Q: What does r²SCAN give for Y3Ni2Ga7 (space group Cmmm, No. 65)?
A: The r2SCAN electron-phonon resistivity at 300 K in the lowest-resistivity direction, including any SOC correction is 23.79 μΩ cm.

Q: What does r²SCAN give for Ti8ON4 (space group P-4m2, No. 115)?
A: The r2SCAN electron-phonon resistivity at 300 K in the lowest-resistivity direction, including any SOC correction is 77.50 μΩ cm.

Task: estimate the r²SCAN result for ScCuCd2 (space group I4/mmm, No. 139).
Answer: r2SCAN electron-phonon resistivity at 300 K in the lowest-resistivity direction, including any SOC correction 21.47 μΩ cm

Q: What does r²SCAN give for orthorhombic dimolybdenum carbide?
A: The r2SCAN electron-phonon resistivity at 300 K in the lowest-resistivity direction, including any SOC correction is 30.52 μΩ cm.

Task: estimate the r²SCAN result for C54 titanium disilicide (space group Fddd, No. 70).
Answer: r2SCAN electron-phonon resistivity at 300 K in the lowest-resistivity direction, including any SOC correction 10.32 μΩ cm

Q: What does r²SCAN give for ruthenium trioxide (space group P6_322, No. 182)?
A: The r2SCAN electron-phonon resistivity at 300 K in the lowest-resistivity direction, including any SOC correction is 23.19 μΩ cm.

Task: estimate the r²SCAN result for YZr3N4 (space group Pm-3m).
Answer: r2SCAN electron-phonon resistivity at 300 K in the lowest-resistivity direction, including any SOC correction 16.88 μΩ cm

Task: estimate the r²SCAN result for eta2-CuAl (space group C2/m, No. 12).
Answer: r2SCAN electron-phonon resistivity at 300 K in the lowest-resistivity direction, including any SOC correction 4.06 μΩ cm

Q: What does r²SCAN give for NbMoB3 (space group Cmcm, No. 63)?
A: The r2SCAN electron-phonon resistivity at 300 K in the lowest-resistivity direction, including any SOC correction is 13.95 μΩ cm.

Task: estimate the r²SCAN result for LaMg4Pd (space group Pmma, No. 51).
Answer: r2SCAN electron-phonon resistivity at 300 K in the lowest-resistivity direction, including any SOC correction 38.54 μΩ cm

Task: estimate the r²SCAN result for Ti3TcRh2 (space group P-3m1, No. 164) (spin-orbit: if heavy).
Answer: r2SCAN electron-phonon resistivity at 300 K in the lowest-resistivity direction, including any SOC correction 23.18 μΩ cm, resistivity anisotropy ρ_max/ρ_min (r2SCAN, with any spin-orbit correction) 1.18, phonon-limited resistivity at 77 K from the Ziman formula (r2SCAN, including any spin-orbit correction) 3.28 μΩ cm, (1/ρ)(dρ/dT) of the phonon-limited resistivity at 300 K in r2SCAN with any SOC correction 0.374 % per K, electron Drude lifetime τD at T = 300 K from r2SCAN, with spin–orbit correction if any 12.0 fs and unscreened plasma frequency (r2SCAN, spin-orbit corrected where applicable) 3.97 eV

Q: What does r²SCAN give for Sr4Cd3Si5 (space group P-6m2)?
A: The r2SCAN electron-phonon resistivity at 300 K in the lowest-resistivity direction, including any SOC correction is 34.06 μΩ cm.

Task: estimate the r²SCAN result for Zr4CN (space group I4_1md, No. 109).
Answer: r2SCAN electron-phonon resistivity at 300 K in the lowest-resistivity direction, including any SOC correction 37.48 μΩ cm

Task: estimate the r²SCAN result for LiMg3Cu8 (space group R3m, No. 160).
Answer: r2SCAN electron-phonon resistivity at 300 K in the lowest-resistivity direction, including any SOC correction 6.85 μΩ cm

Q: What does r²SCAN give for Sr3Zn3In2 (space group Cmcm, No. 63)?
A: The r2SCAN electron-phonon resistivity at 300 K in the lowest-resistivity direction, including any SOC correction is 39.58 μΩ cm.

Task: estimate the r²SCAN result for Sc4AsS3 (space group I4/mmm, No. 139).
Answer: r2SCAN electron-phonon resistivity at 300 K in the lowest-resistivity direction, including any SOC correction 25.66 μΩ cm